Simulation summary

## TiSnS4 [P2221]
DFT-LDA results
remark: doubtful
directionally averaged hole effective mass (harmonic mean): 2.393 mₑ

## inverse perovskite InLa₃O, pressurized to 0.5 GPa
MS-PBEl results
V/N: 25.9 A^3/atom